tetragonal perovskite strontium tin oxide was studied in DFT-r2SCAN, where its formation energy equals -2.48 eV/atom.